Calculated properties

1. Ca2Zn2SiGe in P-6m2, (11-20) surface, 8.4 Å film: r2SCAN E_surf 1.16 J m-2
2. W2Mo8Cr in C2/m, (100) surface, 15.3 Å film: BEEF-vdW (remark: doubtful: it includes the strain energy of another functional's geometry) E_surf 3.57 J m-2
3. Pd8Si2P in C2/m, (110) surface, 7.7 Å film: HSEsol (remark: doubtful: it includes the strain energy of another functional's geometry) E_surf 1.70 J m-2
4. Ti4MgO8(001) surface in F-43m, 8.4 Å film: BEEF-vdW (remark: doubtful: it includes the strain energy of another functional's geometry) E_surf 0.66 J m-2
5. FeRuSrGe2(100) surface in I-4m2, 8.2 Å film: HSE06 (remark: doubtful: it includes the strain energy of another functional's geometry) E_surf 1.18 J m-2
6. Pd6AuIn5 in Immm, (001) surface, 13.6 Å film: PET-MAD-S 1.6 (machine-learned potential) E_surf 0.98 J m-2
7. Gd2OS2(110) surface in P2_1/c, 10.6 Å film: PET-OMat-S+D3(BJ) (machine-learned potential) E_surf 1.32 J m-2
8. NiPdK2H6(11-20) surface in P-3m1, 8.4 Å film: HSE06 (remark: doubtful: it includes the strain energy of another functional's geometry) E_surf 0.33 J m-2
9. Rh3Ru4(0001) surface in P6_3/m, 4.3 Å film: HSE06 (remark: doubtful: it includes the strain energy of another functional's geometry) E_surf 2.54 J m-2
10. ZnHg2STe2(100) surface in I-4m2, 10.9 Å film: LDA (remark: doubtful: it includes the strain energy of another functional's geometry) E_surf 0.31 J m-2
11. AlIn2Sc5(100) surface in I4/mmm, 11.1 Å film: r2SCAN E_surf 1.17 J m-2
12. AgBaI3(001) surface in C2/m, 5.1 Å film: optB88-vdW (remark: doubtful: it includes the strain energy of another functional's geometry) E_surf 0.21 J m-2
13. AlGa8Pd6(10-11) surface in R-3, 11.7 Å film: r2SCAN E_surf 1.31 J m-2
14. half-Heusler PbPtHf(110) surface, 11.3 Å film: r²SCAN+SOC (remark: doubtful: it includes the strain energy of another functional's geometry) E_surf 1.64 J m-2
15. ordered Mg0.4Cd0.6S0.8Se0.2(010) surface in Imm2, 8.2 Å film: PBEsol E_surf 0.47 J m-2
16. ordered In0.5Ga0.5P(11-20) surface in P3m1, 8.0 Å film: r²SCAN+D4 (remark: doubtful: it includes the strain energy of another functional's geometry) E_surf 0.75 J m-2
17. Pb3SeTe2(010) surface in Pmmn, 12.7 Å film: rSCAN (remark: doubtful: it includes the strain energy of another functional's geometry) E_surf 0.17 J m-2
18. GaAg8(110) surface in I4/mmm, 12.1 Å film: LDA (remark: doubtful: it includes the strain energy of another functional's geometry) E_surf 1.28 J m-2
19. BaMg2O3 in Immm, (100) surface, 3.5 Å film: PBEsol E_surf 1.11 J m-2
20. Al3Co4Ta(100) surface in I4/mmm, 4.1 Å film: r²SCAN+rVV10 (remark: doubtful: it includes the strain energy of another functional's geometry) E_surf 2.60 J m-2
21. CoNi5 in P4/mmm, (110) surface, 6.9 Å film: HSE12 (remark: doubtful: it includes the strain energy of another functional's geometry) E_surf 0.82 J m-2
22. ordered MnP0.5As0.5(010) surface in Pmn2_1, 10.6 Å film: HSE06 (remark: doubtful: it includes the strain energy of another functional's geometry) E_surf 0.64 J m-2
23. Ni3W(0001) surface in P6_3/mmc, 6.3 Å film: TM (remark: doubtful: it includes the strain energy of another functional's geometry) E_surf 2.84 J m-2
24. Al3CuPd4(110) surface in P4/mmm, 6.4 Å film: PET-OMAD-S (machine-learned potential) E_surf 1.30 J m-2
25. GeTe2(110) surface in I-42d, 10.3 Å film: BEEF-vdW (remark: doubtful: it includes the strain energy of another functional's geometry) E_surf 0.35 J m-2
26. PtMgBaGe2(100) surface in I-4m2, 6.6 Å film: HSE06 (remark: doubtful: it includes the strain energy of another functional's geometry) E_surf 0.87 J m-2
27. CoRuMnSi(110) surface in F-43m, 8.1 Å film: PBEsol E_surf 2.40 J m-2
28. Mo2W3Nb4(10-10) surface in P-3m1, 15.6 Å film: r2SCAN E_surf 3.23 J m-2
29. CsBC2F8 in P21/m, (010) surface, 7.5 Å film: HSE06 E_surf 0.07 J m-2
30. Ni3Cu in P4/mmm, (110) surface, 8.7 Å film: LDA (remark: doubtful: it includes the strain energy of another functional's geometry) E_surf 2.67 J m-2
31. SrSeO3(100) surface in Pnma, 12.5 Å film: PBEsol E_surf 0.29 J m-2
32. Zn2AuBaSi(100) surface in I4mm, 8.8 Å film: HSE06 (remark: doubtful: it includes the strain energy of another functional's geometry) E_surf 0.77 J m-2